Relaxed structures from a DFT study of the aqueous equilibrium [Mg(C2H7O7P2)(H2O)4]⁺ ⇌ [Mg(C2H6O7P2)(H2O)4] + H⁺; ligand, in any protonation state: 1-hydroxyethane-1,1-diphosphonate

They can include metastable forms and fragments. Learned potentials proposed many of the starting structures.

A dissolved species (2 C, 17 H, 1 Mg, 12 O and 2 P atoms, charge +1, singlet), relaxed in B3LYP-D4 in a continuum of water:
34
pbc="F F F"
Mg -0.666 -0.701 -1.831
O -1.118 0.597 -0.347
P -0.347 1.564 0.509
O -1.4 2.7 0.907
O 0.916 2.161 -0.062
C 0.102 0.669 2.088
C 0.108 1.617 3.288
O -0.837 -0.369 2.352
P 1.781 -0.09 1.876
O 2.743 1.093 1.483
O 1.763 -1.247 0.938
O 2.355 -0.458 3.306
H 0.379 1.068 4.2
H -0.895 2.045 3.419
H 0.827 2.435 3.143
O -1.02 0.812 -3.232
O 1.383 -0.126 -1.756
O -2.646 -1.352 -2.016
O -0.135 -1.95 -3.43
O -0.36 -2.19 -0.399
H -1.015 3.492 1.321
H -1.05 -0.834 1.524
H 2.273 1.676 0.812
H 2.122 -1.346 3.632
H -1.62 1.537 -2.995
H -1.215 0.598 -4.157
H 1.434 0.795 -1.428
H 1.828 -0.635 -1.051
H -3.094 -1.34 -2.877
H -2.929 -2.173 -1.584
H 0.8 -2.177 -3.552
H -0.626 -2.773 -3.577
H -0.264 -3.114 -0.674
H 0.423 -1.983 0.17

A dissolved species (2 C, 15 H, 1 Mg, 11 O and 2 P atoms, charge +1, singlet), relaxed in B3LYP-D4 in a continuum of water:
31
pbc="F F F"
Mg -1.122 -1.251 -0.586
O 0.412 -0.323 -1.562
P 1.628 0.39 -1.027
O 2.237 1.35 -2.149
O 2.749 -0.431 -0.461
C 1.054 1.495 0.357
C 2.13 2.495 0.782
O -0.135 2.161 -0.08
P 0.622 0.32 1.713
O -0.49 -0.575 1.281
O 1.965 -0.403 2.098
O 0.312 1.107 3.044
H 1.76 3.11 1.617
H 3.046 1.983 1.104
H 2.371 3.153 -0.064
O -1.912 -1.981 -2.383
O -2.222 0.519 -0.849
O -2.665 -2.231 0.429
O 0.043 -2.987 -0.444
H 1.577 1.774 -2.726
H -0.334 2.897 0.523
H 2.483 -0.604 1.263
H -0.611 1.402 3.152
H -2.667 -1.526 -2.789
H -2.088 -2.929 -2.49
H -3.024 0.635 -0.316
H -1.611 1.243 -0.579
H -3.513 -2.391 -0.015
H -2.886 -1.953 1.331
H -0.114 -3.594 0.296
H 1.005 -2.853 -0.471

A dissolved species (2 C, 17 H, 1 Mg, 12 O and 2 P atoms, charge +1, singlet), relaxed in B3LYP-D4 in a continuum of water:
34
pbc="F F F"
Mg 0.524 2.042 0.538
O 0.418 0.045 0.862
P -0.663 -0.999 0.814
O -2.057 -0.532 0.462
O -0.768 -1.742 2.228
C -0.188 -2.31 -0.425
C -0.939 -3.617 -0.148
O 1.224 -2.503 -0.439
P -0.606 -1.666 -2.105
O -2.139 -1.324 -2.039
O 0.304 -0.574 -2.535
O -0.623 -2.886 -3.117
H -0.623 -4.015 0.827
H -2.025 -3.457 -0.121
H -0.707 -4.359 -0.925
O 0.695 4.109 0.229
O 0.05 2.532 2.537
O -1.524 2.115 0.077
O 2.545 1.982 1.113
O 0.947 1.803 -1.483
H -1.939 1.229 0.217
H 0.083 -1.898 2.674
H 1.47 -3.087 0.297
H -2.365 -0.935 -1.138
H 0.234 -3.079 -3.537
H 1.083 4.463 -0.586
H 0.999 4.692 0.943
H -0.772 2.167 2.901
H 0.727 2.361 3.211
H -2.092 2.758 0.527
H 3.003 1.129 1.049
H 3.163 2.637 0.751
H 1.844 2.001 -1.789
H 0.717 0.919 -1.87

A dissolved species (2 C, 15 H, 1 Mg, 11 O and 2 P atoms, charge +1, singlet), relaxed in B3LYP-D4 in a continuum of water:
31
pbc="F F F"
Mg 1.404 0.018 -0.879
O 1.031 0.281 1.119
P -0.042 -0.453 1.879
O 0.036 0.052 3.388
O -0.039 -1.958 1.77
C -1.681 0.126 1.228
C -1.774 1.65 1.141
O -2.675 -0.429 2.082
P -1.792 -0.64 -0.443
O -0.628 -0.227 -1.279
O -3.194 -0.331 -1.094
O -1.936 -2.19 -0.204
H -2.776 1.941 0.79
H -1.61 2.088 2.136
H -1.028 2.057 0.447
O 1.721 -0.296 -2.916
O 1.29 2.085 -1.17
O 1.629 -2.049 -0.491
O 3.476 0.19 -0.612
H -0.512 -0.45 4.017
H -3.529 -0.004 1.899
H -3.275 0.539 -1.526
H -1.291 -2.48 0.494
H 0.995 -0.155 -3.544
H 2.518 0.045 -3.35
H 1.794 2.501 -1.888
H 1.41 2.66 -0.398
H 1.11 -2.294 0.308
H 1.353 -2.666 -1.185
H 3.961 0.962 -0.941
H 4.051 -0.574 -0.776

A dissolved species with 12 outer waters (2 C, 39 H, 1 Mg, 23 O and 2 P atoms, charge +1, singlet), relaxed in B3LYP-D4 in a continuum of water:
67
pbc="F F F"
Mg 1.031 0.253 -0.402
O 0.44 0.729 1.52
P -0.634 -0.055 2.248
O -0.754 0.551 3.701
O -0.405 -1.553 2.293
C -2.272 0.304 1.443
C -2.525 1.812 1.431
O -3.323 -0.3 2.197
P -2.25 -0.34 -0.299
O -0.84 -0.417 -0.788
O -3.159 0.557 -1.191
O -2.976 -1.728 -0.287
H -3.539 2.011 1.058
H -2.433 2.218 2.448
H -1.807 2.327 0.781
O 1.408 -0.54 -2.326
O 0.562 2.214 -1.084
O 1.671 -1.628 0.425
O 3.007 0.973 -0.303
H -1.363 0.057 4.352
H -3.204 -1.264 2.227
H -2.612 1.231 -1.787
H -2.359 -2.492 0.017
H 0.823 -0.19 -3.05
H 2.311 -0.502 -2.674
H 1.301 2.534 -1.656
H 0.548 2.82 -0.299
H 1.114 -1.77 1.223
H 1.423 -2.359 -0.187
H 3.231 1.435 -1.14
H 3.685 0.27 -0.143
O 4.405 -1.205 0.47
H 3.491 -1.564 0.536
H 4.848 -1.756 -0.193
O 3.402 3.146 1.435
H 3.976 3.766 0.962
H 3.327 2.365 0.841
O 1.921 2.142 -5.124
H 1.675 2.963 -5.581
H 2.541 1.699 -5.726
O -2.26 -0.742 5.379
H -2.215 -1.658 4.994
H -3.186 -0.468 5.287
O 0.66 -3.22 -1.562
H 1.166 -3.917 -2.007
H 0.827 -2.399 -2.072
O -0.149 0.558 -4.247
H -0.484 -0.031 -4.94
H 0.528 1.131 -4.682
O 0.636 3.48 1.336
H 1.616 3.544 1.411
H 0.459 2.555 1.615
O -1.272 -3.462 0.525
H -0.624 -3.512 -0.211
H -0.869 -2.848 1.186
O -1.74 2.11 -2.583
H -1.337 1.557 -3.293
H -0.966 2.271 -1.988
O -1.727 -3.083 4.155
H -1.195 -2.576 3.497
H -2.361 -3.589 3.6
O 2.833 2.632 -2.549
H 3.281 3.491 -2.541
H 2.593 2.465 -3.491
O -3.228 -4.536 2.272
H -4.073 -4.154 1.99
H -2.601 -4.311 1.555

A dissolved species with 12 outer waters (2 C, 41 H, 1 Mg, 24 O and 2 P atoms, charge +1, singlet), relaxed in B3LYP-D4 in a continuum of water:
70
pbc="F F F"
Mg -0.165 0.198 -1.069
O -0.314 1.506 0.451
P 0.329 2.241 1.595
O -0.707 3.235 2.246
O 1.597 3.024 1.309
C 0.769 0.971 2.901
C 0.693 1.577 4.303
O -0.145 -0.128 2.864
P 2.488 0.348 2.583
O 3.39 1.639 2.537
O 2.546 -0.473 1.323
O 2.99 -0.411 3.843
H 0.978 0.828 5.055
H -0.337 1.905 4.5
H 1.36 2.445 4.397
O -0.711 1.74 -2.383
O 1.918 0.543 -1.201
O -2.216 -0.303 -0.897
O -0.005 -1.2 -2.64
O 0.197 -1.346 0.33
H -1.704 3.039 2.084
H -0.178 -0.531 1.97
H 2.885 2.354 2.025
H 3.081 -1.446 3.82
H -1.495 2.2 -2.015
H -0.988 1.41 -3.266
H 2.149 1.504 -1.317
H 2.313 0.287 -0.337
H -2.762 -0.508 -1.701
H -2.498 -0.915 -0.2
H 0.936 -1.449 -2.837
H -0.49 -2.041 -2.445
H 0.013 -2.268 0.098
H 1.122 -1.305 0.663
O 3.312 -2.924 3.824
H 3.307 -3.17 2.866
H 2.559 -3.394 4.217
O -1.397 0.149 -4.539
H -0.794 -0.459 -4.044
H -1.151 0.093 -5.474
O 2.483 3.176 -1.24
H 2.133 3.241 -0.315
H 1.859 3.68 -1.783
O -5.056 1.86 -2.798
H -5.953 1.681 -2.478
H -4.666 0.973 -2.98
O -3.19 2.746 1.856
H -3.278 2.653 0.878
H -3.22 1.828 2.221
O 3.209 -3.124 1.075
H 2.331 -3.514 0.936
H 3.04 -2.153 1.126
O -2.913 0.306 3.065
H -3.281 -0.473 2.621
H -1.938 0.177 3.034
O -3.111 2.362 -0.885
H -3.88 2.316 -1.501
H -2.879 1.419 -0.745
O 4.133 -3.309 -1.568
H 3.846 -3.293 -0.625
H 4.009 -4.228 -1.851
O -3.644 -0.508 -3.172
H -2.921 -0.327 -3.824
H -4.056 -1.339 -3.454
O 2.666 -1.433 -3
H 2.63 -0.666 -2.388
H 3.161 -2.128 -2.504
O -1.456 -3.419 -2.047
H -0.952 -4.221 -1.84
H -1.982 -3.246 -1.25
